PBE0-D3(BJ)//ωB97X-D3(BJ) run on gas-phase dissociative ionization e⁻ + HfEtCl3 → HfCl3⁺ + C2H5 + 2 e⁻ (remark: not checked against measurements) finished: reaction threshold energy from thermochemistry at 0 K = 10.84 eV
DFT (PBEsol) run on Pca2₁ Hf0.5Zr0.5O2 with 6.25% Ge on the cation sites, (111)-oriented film at +2% epitaxial strain, biaxial, one Hf15Zr15Ge2O64 special quasirandom structure, uniform switching in which polar layers become spacers and vice versa (remark: not checked against measurements; another path to the same state is lower) finished: polarization reversal barrier = 36.4 meV per formula unit